According to r2SCAN, MgFe2Ge2 (space group I4/mmm) has a mean atomic volume of 15.4 Å³/atom.
According to r2SCAN, the Ni-In-Ga compound Ni2InGa2 (space group P-3m1) has a B0 of 126 GPa.
According to an optimally tuned hybrid (PBE-based), PdK2Br2Cl2 (space group C2) has an optimally tuned αSR of 45.4 % and a mean-square spread of the Wannier orbital chosen for optimal tuning of 1.68 Å².
At the r2SCAN level, TaPb6SnSe2 (space group P-3m1) shows a crystallographic density Dx of 10.03 g/cm3, a signed distance to the hull of all other phases (positive above) of 31 meV/atom, a cohesive energy of 3.59 eV atom⁻¹ and a density of states at the Fermi energy of 0.46 per eV per atom.
According to r2SCAN+rVV10, VSeI (space group P21/m) has a crystallographic density Dx of 5.26 g/cm3, a signed distance to the hull of all other phases (positive above) of 35 meV/atom and a cohesive energy of 3.87 eV atom⁻¹.
At the r2SCAN level, the Hf-Zr compound HfZr5 (space group Pmmm) shows a formation enthalpy of -0.01 eV atom⁻¹.
According to PBE, B2 ZnLa has a magnetic moment of 0.00 μB per atom.
According to r2SCAN, Mo2KCl5F2 (space group C2) has a maximum local magnetic moment of 1.53 μB and a magnetization of 0.00 T.
At the r2SCAN+rVV10 level, Cu3BrCl2 (space group P3m1) shows a theoretical band-gap energy of 0.89 eV.
According to r2SCANh, BaBi2O4 (barium bismuth oxide) (space group P63/mmc) has a mean atomic volume of 20.4 Å³/atom.
According to r2SCAN, LiCu3ZrSe4 (lithium copper zirconium selenide) (space group P-43m) has a crystallographic density Dx of 5.11 g/cm3, a signed distance to the hull of all other phases (positive above) of 29 meV/atom and a cohesive energy of 4.06 eV atom⁻¹.
At the r2SCAN+rVV10 level, Rb2CaTa2O7 (space group I4/mmm) shows a shear modulus of 54 GPa and a Young's modulus (Y) of 139 GPa.